Sc5Al3N8 (R-3m), at 8 GPa
functional: LDA
remark: doubtful: the gap is so narrow that the bands may be inverted
conduction-band effective mass: 0.30 m0

Au3AgSn4 (R3)
functional: PET-OMAD-S (machine-learned potential)
Voigt–Reuss–Hill shear modulus: 20.23 GPa
polycrystalline Young's modulus (Hill): 56.03 GPa
stiffness matrix element C11: 115.1 GPa
stiffness matrix element C12: 67.62 GPa
stiffness matrix element C13: 68.45 GPa
stiffness matrix element C33: 93.01 GPa